AlIn₆GaN₈ (P3m1, no. 156), in the unit cell of ScIn₆GaN₈ / r²SCAN / ⟨d_NN⟩: 2.085 angstrom / ⟨d_NN⟩ (Al site, 4-fold coordination): 2.032 angstrom
CsInS₂ (C2/c, no. 15) / GGA-PBEsol / volume per atom: 34 Å³ per atom
InAl₆P₇ (Imm2, no. 44), in the unit cell of InGa₆P₇ / HSE / theoretical E_gap: 2.0 eV
In₅Ga₂AsSb₆ (R3m, no. 160) / PET-OMAD-S (machine-learned potential) / C44: 19.77 GPa / VRH Poisson's ratio: 0.292 / estimated Vickers hardness (empirical correlation): 3.289 GPa / longitudinal sound speed in the polycrystalline material: 3.622 km s⁻¹ / shear sound speed (polycrystalline): 1.964 km s⁻¹ / Θ_D (elastic): 205.7 K
La₂Ag₆AlGa₃ (P6̄m2, no. 187) / vdW-DF-cx / electronic DOS in a window of about ±0.4 eV centered on the Fermi energy: 0.594 states/eV per atom
Sc₂FePd (P4/mmm, no. 123) / HSE / electronic DOS in a window of about ±0.2 eV centered on the Fermi energy: 0.189 states/eV per atom / avg. Fermi velocity v_F: 7.097 10⁵ m/s
WRh2 (Cmcm) / optB88-vdW / electronic DOS in a window of about ±0.2 eV centered on the Fermi energy: 0.686 states/eV per atom
Si2SSe3 (C2) / GGA-PBEsol (remark: without LO-TO splitting) / top zone-centre optical mode: 498 cm-1
GaBAs₂ (P4̄m2, no. 115) / r²SCAN (remark: without LO-TO splitting) / top zone-centre optical mode: 615 cm-1
Zn₂GeSiSbAs₃ (P1, no. 1) / GGA-PBEsol / shear sound speed (polycrystalline): 2.719 km s⁻¹ / Θ_D (elastic): 315.6 K
Nb₅Ga (P2/m, no. 10), uniaxial [100] strain of +1.5% / r²SCAN / maximum distance from Nb to its first-shell neighbors: 3.424 angstrom
Ta3Zr5 (P4/mmm) / r²SCAN / ΔE_f: 0.2 eV/atom
LaCuSn (P6₃mc, no. 186), in the unit cell of LaAuSn / r²SCAN / lowest q = 0 optical phonon frequency ν_opt (minus sign if imaginary): 55.33 cm-1
RbY₂TlSe₄ (P6̄m2, no. 187) / r²SCAN / lowest q = 0 optical phonon frequency ν_opt (minus sign if imaginary): 36.51 cm-1 / directionally averaged lattice thermal conductivity κ_L at room temperature: 1.586 W/(m K) / lattice contribution to the thermal conductivity normal to the c axis at room temperature: 2.032 W/(m K) / c-axis phonon thermal conductivity κ_ph at room temperature: 0.694 W/(m K) / direction-averaged lattice contribution to the thermal conductivity at room temperature with every element isotopically pure: 1.598 W/(m K)
Ta₂TiWSi₄ (Pmm2, no. 25) / r²SCAN+SOC / ΔE_f: -0.2 eV/atom
AgZnSn (P6₃mc, no. 186) / HSE / electronic DOS in a window of about ±0.2 eV centered on the Fermi energy: 0.404 states/eV per atom
Mg₅SSe₃Te (R3m, no. 160) / r²SCAN / lowest q = 0 optical phonon frequency ν_opt (minus sign if imaginary): 32.20 cm-1
MgYZnGe2 (P3m1) / GGA-PBEsol / ΔE_f: -0.4 eV/atom
AuNO2F6 (P2/m), at 2 GPa / r²SCAN+D3(BJ) / lowest q = 0 optical phonon frequency ν_opt (minus sign if imaginary): 57.68 cm-1
Sc3Hf2AlRh6 (Immm), -3.6% biaxial strain in the (010) plane / GGA-PBEsol / electronic DOS in a window of about ±0.4 eV centered on the Fermi energy: 0.502 states/eV per atom / energy relative to the unstrained structure: 4.802 meV/atom / average of the two in-plane principal stresses (tension taken as positive): -2.447 GPa
CaTlSbBr₃Cl₃ (P1, no. 1) / r²SCAN+SOC (remark: doubtful) / average electron effective mass: 0.97 mₑ
Al₄NPSb₂ (Pm, no. 6) / HSE / electronic DOS in a window of about ±0.2 eV centered on the Fermi energy: 0.073 states/eV per atom
Rh₁₀SnPb (C2/m, no. 12) / GGA-PBEsol (remark: doubtful: it relaxed to a cell whose proportions differ from the given one's by over 8%) / electronic DOS in a window of about ±0.4 eV centered on the Fermi energy: 1.230 states/eV per atom / polycrystalline shear modulus in the Voigt-Reuss-Hill approximation: 99.95 GPa / Young's modulus E in the Hill approximation: 263.4 GPa / highest phonon frequency at q = 0 for the cell used in the calculation: 232.1 cm-1 / E_mix (ref. Rh₅Sn and Rh₅Pb, both Cmmm): 2.108 meV/atom / VRH Poisson's ratio: 0.318
Ta2CSb (P63/mmc) / GGA-PBEsol / electronic DOS in a window of about ±0.2 eV centered on the Fermi energy: 0.512 states/eV per atom / polycrystalline shear modulus in the Voigt-Reuss-Hill approximation: 87.47 GPa / Young's modulus E in the Hill approximation: 228.2 GPa / C11: 277.5 GPa / C12: 108.1 GPa / C13: 175.1 GPa